Crystal, Space group, Method, p-type zT_max at 300 K using the computed κ_lat
Ag2CdSnSe4, Pc, "derived from AMSET without the carriers' screening of phonons (r2SCAN's bands fitted to HSE06's, with spin-orbit coupling), and from the phonons' Boltzmann equation (r2SCAN)", 0.26